First-principles data

At the rVV10 level, C22H4F8O2 (space group P-1) (remark: without LO-TO splitting) shows a highest-frequency Γ mode without LO–TO splitting of 3145 cm^-1.
According to r2SCAN meta-GGA, AgGe2Te3 (space group C2/c, #15) (-1% biaxial strain in the (010) plane) has a lattice parameter a of 7.162 angstrom, a b-axis lattice constant of 12.61 angstrom, a lattice parameter c of 7.148 angstrom, a crystallographic density D_x of 6.947 g cm⁻³, a ⟨d_NN⟩ of 2.892 angstrom and a shortest Ge–neighbor distance in the first coordination shell of 2.871 angstrom.
At the r²SCAN+D3(BJ) level, TiSe2 (space group R-3m, #166) shows a single-crystal elastic constant C13 of 11.09 GPa, a single-crystal elastic constant C33 of 43.59 GPa, a single-crystal elastic constant C44 of 5.16 GPa and a Voigt-Reuss-Hill Poisson ratio ν_VRH of 0.287.
According to HSEsol, Sn2Cu5S7 (space group C2) (+2.4% biaxial strain in the (100) plane) has a computed band gap of 0.00 eV. As measured, Sn2Cu5S7 (C2) has an optical gap of 1.45 eV (film, 298 K, slight Cu2-xS impurity, Tauc plot).
According to PET-OMAD-S (machine-learned potential), Li3Y3Pd2PtSi3 (space group Imm2, #44) has a Hill shear modulus of 28.65 GPa, a Young's modulus (Voigt–Reuss–Hill average) of 78.55 GPa, a Voigt-Reuss-Hill Poisson ratio ν_VRH of 0.371, a polycrystalline longitudinal elastic wave velocity v_l of 4.602 km s⁻¹, a polycrystalline shear wave velocity of 2.085 km s⁻¹ and a θ_D from the mean sound velocity of 275.6 K.
At the PET-OMat-S (machine-learned potential) level, Ta2MnOs (space group P4/mmm, #123) shows a wavenumber of the lowest-lying optical phonon at the Brillouin zone centre (negative if imaginary) of 105.8 cm^-1.
At the HSE06 hybrid DFT level, Na4C4P3N (space group Pmm2, #25) shows a computed band gap of 3.14 eV.
At the HISS level, NdGeSi (space group Cmcm, #63) shows a density of states N(E) averaged over approximately E_F ± 0.2 eV of 0.340 states/eV per atom, a spin polarisation in the vicinity of the Fermi level of -9.01 % and a maximum spin magnetic moment on a single atom of 3.029 Bohr magnetons.